Q: What does PET-OMAD-S (machine-learned potential) give for N$_{2}$NbSc in #187?
A: The relative energy vs. P63/mmc ordering is 160.7 meV/atom.

Q: What does MACE-MPA-0 (machine-learned potential) give for GeSc$_{2}$Te in #156 (P3m1 order with 25% unlike pairs)?
A: The relative energy vs. P63/mmc ordering is 132.4 meV/atom.

Q: What does PBEsol give for Fe3Cu in Pmm2 (remark: doubtful)?
A: The relative energy vs. P63/mmc ordering is 23.93 meV/atom.

Q: What does r2SCAN+SOC give for Lu2AsTe in P-6m2 (remark: doubtful: it includes the strain energy of another functional's geometry)?
A: The relative energy vs. P63/mmc ordering is 112.8 meV/atom.